* tavorite lithium iron hydroxyphosphate: G0W0@r2SCAN spin-conserving E_g^dir (G0W0/r²SCAN) 4.16 eV, spin splitting of the conduction band edge (r2SCAN+G0W0) 0.00 eV, G0W0 quasiparticle band gap (r2SCAN starting point) 4.13 eV, quasiparticle spin splitting of the VB edge in r²SCAN-based G_0W_0 0.00 eV